Calculated properties

B1 AlAs / SCAN / energy of formation -0.2 eV per atom [experiment: AlAs (cubic, F-43m): formation enthalpy -116.3 kJ/mol (298 K)]
ScMoMnCo (space group P4mm, no. 99) / LDA (remark: doubtful: it includes the strain energy of another functional's geometry) / energy of formation 0.0 eV per atom